Simulation summary

compound, system, theory, remark, result
ZB GaAs, "Si_{Ga}–Mg_{Ga} pair, charge 0, Cs symmetry, local vibrational mode: the 5th highest of 6, mainly a stretch of As-Mg", r2SCAN, -, isotope shift of the harmonic wavenumber (²⁶Mg in place of ²⁴Mg at the defect's Mg) -9.6 cm-1
alpha-GaN, "F_{i}–O_{N} pair, charge 0, Cs symmetry, local vibrational mode: the 3rd highest of 5, mainly a stretch of Ga-F, in a phonon gap", r2SCAN, "its lab check passed, but had no case like this", isotope shift of the harmonic wavenumber (¹⁸O in place of ¹⁶O at the defect's O) -0.8 cm-1